| Crystal | Symmetry | Case | Theory | Result |
|---|---|---|---|---|
| cubic Fe7 Ni8 Si8 | F-43m | - | r2SCAN meta-GGA | ΔE<sub>f</sub> -0.14 eV/atom |
| tetragonal ordered Cd<sub>0.5</sub>Zn<sub>0.5</sub>Te | I-42d | interstitial H | the study of a defect (r2SCAN+rVV10, against HSE06's band edges) | defect formation energy at mid-gap under the most favorable growth conditions 2.11 eV |